Computed values

* fcc Ir (space group Fm-3m, no. 225), (001) face, 3.8 Å film: optB86b-vdW electronic density of states near the Fermi level (within about 0.2 eV) 1.821 states/eV per atom
* C4GeSi3Sn2 (space group P3m1, no. 156): LDA electronic density of states near the Fermi level (within about 0.2 eV) 0.108 states/eV per atom
* TiSi, (010) film, about 8 Å thick, with Ta for the outermost Ti: PBE electronic density of states near the Fermi level (within about 0.2 eV) 0.679 states/eV per atom
* C3Ti2Zr (space group P-3m1, no. 164): RPBE electronic density of states near the Fermi level (within about 0.2 eV) 0.151 states/eV per atom
* C2HfTa (space group R-3m, no. 166), (11-20) face, 4.8 Å film: r2SCAN electronic density of states near the Fermi level (within about 0.2 eV) 0.388 states/eV per atom
* Cr3GeN (space group P-421m), (100) surface, 7.9 Å film: PBE (remark: doubtful: the average over energy may be far from the value at the Fermi level itself, and can even change the other way) electronic density of states near the Fermi level (within about 0.2 eV) 0.997 states/eV per atom
* PtSeTe (space group P3m1, no. 156), (11-20) face, 9.8 Å film: PBEsol electronic density of states near the Fermi level (within about 0.2 eV) 0.290 states/eV per atom
* NiSi (space group Pmmn, no. 59), (010) face, 9.8 Å film: LDA electronic density of states near the Fermi level (within about 0.2 eV) 0.363 states/eV per atom
* CoNiPd (space group P3m1, no. 156), (11-20) face, 7.8 Å film: PBEsol electronic density of states near the Fermi level (within about 0.2 eV) 1.198 states/eV per atom, spin polarization near EF -72.30 %, maximum local spin moment 1.999 μ_B
* S2Se2SnTi (space group Cm, no. 8), sheet, 1 layer: r²SCAN+D3(BJ) electronic density of states near the Fermi level (within about 0.2 eV) 0.183 states/eV per atom
* Cu2La (space group P6/mmm, no. 191): PBE+D3(BJ) electronic density of states near the Fermi level (within about 0.2 eV) 0.617 states/eV per atom, average Fermi velocity 5.372 10⁵ m/s
* 1T-S2Ta, sheet, 1 layer: r²SCAN+D3(BJ) electronic density of states near the Fermi level (within about 0.2 eV) 0.509 states/eV per atom
* delta-NW, (11-20) face, 8.5 Å film: PBE electronic density of states near the Fermi level (within about 0.2 eV) 0.516 states/eV per atom
* CN2Ta3 (space group Amm2, no. 38): LDA electronic density of states near the Fermi level (within about 0.2 eV) 0.219 states/eV per atom
* CoSi2, (111) film, about 9 Å thick, with Ti for the outermost Si: PBEsol electronic density of states near the Fermi level (within about 0.2 eV) 0.867 states/eV per atom
* S4SnTa (space group P2/m, no. 10), sheet, 1 layer: PBE+D3(BJ) electronic density of states near the Fermi level (within about 0.2 eV) 0.414 states/eV per atom
* rutile O2W, (100) face, 7.5 Å film: PBEsol electronic density of states near the Fermi level (within about 0.2 eV) 0.370 states/eV per atom
* Mg3Sc, (111) film, about 8 Å thick: revPBE electronic density of states near the Fermi level (within about 0.2 eV) 1.003 states/eV per atom
* NaCl-type BiY, (001) face, 15.6 Å film: PBEsol electronic density of states near the Fermi level (within about 0.2 eV) 0.138 states/eV per atom
* φ-AgIn2 (space group I4/mcm): PBEsol electronic density of states near the Fermi level (within about 0.2 eV) 0.397 states/eV per atom
* AgInNaY, (110) film, about 8 Å thick: r2SCAN electronic density of states near the Fermi level (within about 0.2 eV) 0.655 states/eV per atom
* Se4TiZr (space group P2/m, no. 10): LDA electronic density of states near the Fermi level (within about 0.2 eV) 0.230 states/eV per atom
* MoNbW, (010) film, about 9 Å thick (on the ordered crystal's own axes): revPBE electronic density of states near the Fermi level (within about 0.2 eV) 0.853 states/eV per atom
* HfRe2 (space group P6_3/mmc, no. 194), (10-10) face, 13.6 Å film: PBEsol electronic density of states near the Fermi level (within about 0.2 eV) 0.768 states/eV per atom